First-principles data

At the r²SCAN level, a Si dangling bond plus Cl, back-bonded to two Si and one O, near the interface of a HfO2/SiO2 stack on Si(001) (in the silicon layer, 0.5 Å away from interface 4 with SiO2, bottom (001) face) (remark: one site in one model; shallow levels aren't counted; a lower structure may be missing) shows a stable charge state throughout the Si band gap of 0.00 e.

According to TASK, an interstitial O atom near the interface of a SiO2 layer on Si(110) (0.5 Å into the Si from interface 2, bonded to 2 Si at charge 0) (remark: one site in one model; shallow levels aren't counted) has a stable charge state throughout the Si band gap of 0.00 e.

According to TASK, an interstitial O atom near the interface of a HfO2 layer on Si(001) (0.9 Å into the amorphous HfO2 from interface 2, the lower (001) face of Si against HfO2, bonded to 1 Hf + 1 Si at charge 0, bonded to 1 Hf + 1 Si at charge -2) (remark: one site in one model; shallow levels aren't counted; the defect moves or rebonds away from this site) has a stable charge state throughout the Si band gap of 0.00 e.

At the HISS level, a regular Si-Si bond with added S near the interface of Si4O5N2 on Si(001) (1.0 Å from interface 1 on the Si side) (remark: one site in one model; shallow levels aren't counted) shows a stable charge state throughout the Si band gap of 0.00 e.

At the HISS level, a Si dangling bond (backed by two Si and one O) with added OH near the interface of Al2O3 on Si(001) (0.6 Å into the Si from interface 1, the upper (001) face of Si against Al2O3) (remark: one site in one model; shallow levels aren't counted; a lower structure may be missing) shows a stable charge state throughout the Si band gap of 0.00 e.

At the HISS level, an O vacancy near the interface in ZrO2/SiO2/Si(001) (d = 4.7 Å on the amorphous ZrO2 side of interface 3 (second SiO2/ZrO2 interface), coordinated by 3 Zr) (remark: one site in one model; shallow levels aren't counted; the defect moves or rebonds away from this site; a lower structure may be missing) shows a stable charge state throughout the Si band gap of 2 e.

According to HISS, interstitial O near the interfaces of Hf0.5Zr0.5O2 on an interfacial SiO2 layer on Si(001) (4.6 Å into the amorphous Hf0.5Zr0.5O2 from interface 3, the second interface of SiO2 with Hf0.5Zr0.5O2, bonded to 1 Hf + 2 Zr at charge -2) (remark: one site in one model; shallow levels aren't counted) has a stable charge state throughout the Si band gap of -2 e.